Q: What does PBEsol give for a sheet of PbO (on the lattice of SnO) (remark: doubtful: it relaxed to a cell whose proportions differ from the given one's by over 8%)?
A: The min. optical phonon freq. at Γ (imag. as negative) is 62.55 cm⁻¹.